## V_O containing one H in amorphous In_3Ga_2Zn_1O_x, mean over sites
r2SCAN meta-GGA results
remark: a learned potential made the glass; not checked against measurements; leaves out levels buried in the valence band, so may be too shallow; some of its traps are shallow in r2SCAN, and may ionise in a larger cell
occupied defect-state KS energy minus CBM energy, charge -1: -0.20 eV

## α-cristobalite SiO<sub>2</sub>(101) with 4.9 Q³ silanols/nm², Zn atom (bonded to 2 Cl, and to 2 O of the surface) of intact adsorbed ZnCl2, coverage 0.61 per nm²
HSE06 ΔSCF on r2SCAN+rVV10 geometries results
remark: its lab check passed, but had no case like this; its calibration, in a metal, may not carry over
Zn 2p3/2 BE (vs. E<sub>vac</sub> of the adsorbate-free surface, one-point calibration to experiment): 1028.41 eV

## a-InGaZnO (In:Ga:Zn = 3:1:1), O atom (bonded to 2 In and 1 Ga; 3.40 Å from the defect) at an O vacancy holding one H (charge +1; as H on metal; the missing O was bonded to 2 In and 1 Zn; nearest metals In at 1.9 Å, In at 2.2 Å, Zn at 3.0 Å, Ga at 3.2 Å and In at 3.7 Å)
r2SCAN meta-GGA results
remark: not checked against measurements; a learned potential made the glass; includes a lasting rearrangement of the glass; without the cell's charged background, about 0.2 eV higher per unit of positive charge; with the core hole its sign may differ
initial-state contribution to the O 1s binding energy shift from the average over O atoms in the defect-free film: -0.05 eV
initial-state O 1s core-level binding energy shift relative to the same atom in the defect-free structure: -0.02 eV

## InGaZnO<sub>4</sub> quenched into the amorphous state at 3 K ps⁻¹, O atom (bonded to 1 In, 1 Ga and 2 Zn; 2.88 Å from the defect) at an O vacancy holding two H (charge +2; as one H on metal and a hydroxyl; the missing O was bonded to 2 In, 1 Ga and 1 Zn; nearest metals Ga at 1.9 Å, Zn at 2.1 Å, In at 2.3 Å, In at 2.5 Å and Zn at 3.3 Å)
r2SCAN meta-GGA results
remark: not checked against measurements; a learned potential made the glass; without the cell's charged background, about 0.2 eV higher per unit of positive charge; with the core hole its sign may differ
initial-state contribution to the O 1s binding energy shift from the average over O atoms in the defect-free film: 0.02 eV
initial-state O 1s core-level binding energy shift relative to the same atom in the defect-free structure: 0.15 eV

## reaction Cu(acac)2(g) + 2 [AlCl3]2(g) + 4 H2(g) → CuAl2(s) + 2 Al(acac)Cl2(g) + 8 HCl(g), acac: acetylacetonate
ωB97M-V with measured sublimation enthalpies and rev-vdW-DF2's formation energy of the solid results
remark: this method missed its lab check
reaction enthalpy ΔH at T = 298 K: 4.90 eV

## CH<sub>3</sub>C(O)CHCCH<sub>2</sub>* → CH<sub>3</sub>CO* + CH<sub>2</sub>CCH* on Si-terminated IrSi(011) (b < a < c)
rev-vdW-DF2 results
remark: this method missed its lab check
reaction barrier measured from the adsorbed reactant: 0.84 eV
energy of the activated complex relative to the reactant in the gas phase: -2.10 eV

## cubic SiC (3C, F-43m) doped with 4.5×10²⁰ cm⁻³ Bi (0.926% of the Si sites), periodic array of neutral dopants, at the undoped r2SCAN lattice, no spin-orbit coupling
TASK on r2SCAN geometries results
remark: the same calculation in HSE06 missed its lab check
calculated carrier-induced bandgap shift at matched electron density (undoped host, uniform neutralising background): -0.014 eV
electron optical effective mass (undoped host, same electron concentration, jellium background): 0.308 m₀
bare plasma energy of the jellium-doped host at the same electron density: 1.42 eV

## [001] asymmetric tilt Σ5 (430)/(100) GB of fcc-Ir
r2SCAN meta-GGA results
remark: not checked against measurements
work of separation into two free surfaces: 4.63 J/m2

## otherwise clean Si(001)-2×1, strained by −3.0% in its plane, reaction GeH3* → GeH2* + H* (decomposition of an adsorbed fragment; the group's H moves to a surface Si atom that is two bonds from its site, and its Ge atom bonds to a surface Si atom that is bonded to its site) at the two atoms of one dimer (Si-GeH3 and Si-H), 2.22 nm² cell
transition-state theory on RPBE//r2SCAN+rVV10 results
remark: r2SCAN+rVV10 missed its lab check on barriers; a bare dimer is flat rather than buckled in some state; a state with two lone dangling bonds may have a lower, spin-polarized form
lg(k/s⁻¹) at 400 °C: 6.6
lg(k/s⁻¹) at 600 °C: 8.1
lg(k/s⁻¹) at 800 °C: 8.9
lg(k/s⁻¹) at 1000 °C: 9.6

## 3C-SiC (F-43m), Sb on Si's site
r2SCAN with HSE06 band edges + a hydrogenic model with r2SCAN's band mass results
remark: this method missed its lab check
trap level E<sub>t</sub> − E<sub>v</sub> (0/+1): 2.19 eV
trap depth E<sub>c</sub> − E<sub>t</sub> (0/+1): 0.04 eV

## monoclinic hafnium dioxide (P2<sub>1</sub>/c), Ru at the Hf position (Ru<sub>Hf</sub>), charge -1, spin 1/2, about C1 symmetry, nucleus: O with 3 Hf at 2.12 to 2.24 Å and 1 Ru at 2.18 Å, 2.18 Å from the atom with the most spin
HSE06 hybrid DFT results
smallest-magnitude principal value of the ¹⁷O hyperfine tensor: -5.90 MHz
oxygen-17 hyperfine interaction tensor eigenvalue with the middle absolute value: -6.92 MHz
¹⁷O A-tensor eigenvalue of largest magnitude: -17.8 MHz
core-polarization contribution to the ¹⁷O isotropic hyperfine coupling constant: 1.83 MHz

## the gas-phase oxidative addition Rh(C2H4)Cp + CH3OH → RhH(C2H4)(CH3O)Cp
PW6B95-D3(BJ)//ωB97X-D3(BJ) results
remark: the same calculation in ωB97M-V missed its lab check on activation energies
enthalpy of activation at 298 K (singlet pathway, from separated reactants): 26.3 kJ mol⁻¹